DFT results

monoclinic Ba2BS6 [#14]
functional: r2SCAN
electronic band gap at the r2SCAN level without SOC: 2.48 eV

trigonal SrCa2FeH8 [#164]
functional: r2SCAN
electronic band gap at the r2SCAN level without SOC: 2.34 eV